Simulation summary

[r²SCAN+rVV10] clean Co(0001), reaction MoCl3* → MoCl2* + Cl* (further dissociation; following MoCl5 → MoCl4* + Cl* and then MoCl4* → MoCl3* + Cl*; the grafted Mo is bonded to five Co of the surface), 0.84 nm² surface cell (remark: the reference surface isn't in its lowest form): Bader charge of the reacting Co atom at the transition state = 0.16 e, Bader charge of the reacting Mo atom at the transition state = 1.14 e, Bader charge of the reacting Cl atom at the transition state = -0.56 e